First-principles data

We ran r2SCAN+rVV10 shifted to the HSE06 gap on Sr(SH)<sub>2</sub> (space group P-3m1) and found that its direct-transition absorption onset at α = 1 × 10⁴ cm⁻¹ is 4.84 eV, its computed onset energy in excess of the band gap E<sub>g</sub> is 0.28 eV, its direct-transition absorption onset at α = 10 × 10⁴ cm⁻¹ is 5.06 eV, its α<sub>dir</sub>(589 nm) is 0.00 per μm and its ideal solar cell efficiency for a 0.5 μm thick absorber with direct absorption only is 0.0 %.
When Ba3PdBi2 (space group Pnma) is calculated with r2SCAN + spin-orbit coupling, the r²SCAN bandgap including SOC is 0.28 eV.
When Rb<sub>3</sub>KMo<sub>2</sub>O<sub>8</sub> (space group P-3m1) is calculated with DFT (r2SCAN), the m<sub>h</sub>* (ab plane) is 8.2 mₑ and the c-axis hole mass m<sub>h</sub>,c is 20 mₑ.
We ran DFT (r2SCAN) on Sc<sub>3</sub>Mg<sub>2</sub>Zr<sub>2</sub> (space group Cmmm) and found that its single-crystal elastic constant C44 is 7.5 GPa, its single-crystal elastic constant C55 is 38.4 GPa and its single-crystal elastic constant C66 is 43.8 GPa.